First-principles data

| compound | case | method | remark | transition level above valence band of amorphous Hf0.5Zr0.5O2 (+2/+1) [eV] |
|---|---|---|---|---|
| O vacancy in the vicinity of the a-SiO2/a-Hf0.5Zr0.5O2 interface | a-Hf0.5Zr0.5O2 side, 2.7 Å from interface 1, local coordination 2 Hf + 1 Zr | HISS | one site in one model; a metastable level in HSE06; the glass itself may hold the carrier; includes a wider rearrangement of the stack; not converged with the cell's size; a lower structure may be missing; the same calculation in HSE06 missed its lab check | 5.37 |